Computed values

At the PET-MAD-S 1.6 (machine-learned potential) level, Ta4SbAs7 [P1] shows a Hill-averaged shear modulus GH of 77.83 GPa, an E_VRH of 191.4 GPa, a highest Gamma-point phonon wavenumber of the calculated cell of 255.9 cm^-1, a mixing energy relative to TaAs2 and TaSb2 in the C2/m structure of 12.46 meV/atom, a Voigt-Reuss-Hill Poisson ratio ν_VRH of 0.230 and an aggregate compressional wave velocity VP of 4.684 km s⁻¹. At the SevenNet-0 (machine-learned potential) level, Mg2Cd2ZnSe5 [Imm2] shows a formation energy per atom of -0.89 eV/atom. At the HSE06 level, Cu2Al2SeSTe2 [C2] (+1.5% uniaxial strain along [010]) shows a calculated band-gap energy of 1.79 eV. According to GAM, rhombohedral As2In5NP2 [R3m] (external pressure of 4 GPa) has a V/N of 24.4 Å³/atom. At the r2SCAN level, trigonal In3Ni2 [P-3m1] shows a frequency of the lowest Γ-point optical mode (negative values denote imaginary frequencies) of 112.2 cm^-1. According to EV93, K2SnGeTe4 [Fmm2] has a CBM effective mass of 0.20 m_0. At the r2SCAN level, monoclinic Ga2O4Sr [P21/m] shows a Hill-averaged shear modulus GH of 69.10 GPa, an E_VRH of 178.2 GPa, a Voigt-Reuss-Hill Poisson ratio ν_VRH of 0.290, an aggregate compressional wave velocity VP of 6.401 km s⁻¹ and a speed of sound (shear waves, polycrystal) of 3.482 km s⁻¹. At the HSE06 level, rhombohedral AuPd2SbSn2 [R-3m] (using the AuIn2Sn2Sb cell parameters) (remark: doubtful) shows a N(E) within ~0.2 eV of EF of 0.424 states/eV per atom. At the MACE-MPA-0 (machine-learned potential) level, NaLiTe [P4/nmm] shows a formation energy per atom of -1.02 eV/atom. At the HSE06 level, tetragonal AgTa2 [I4/mmm] shows a calculated band-gap energy of 0.00 eV. According to PBEsol, orthorhombic Mo5Ta [Cmmm] has a frequency of the lowest Γ-point optical mode (negative values denote imaginary frequencies) of 160.1 cm^-1. At the RS-DDH level, monoclinic BeBrCl3Cu2 [Cm] ((010) plane strained biaxially by -1.6%) shows a calculated minimum vertical band gap of 4.880 eV.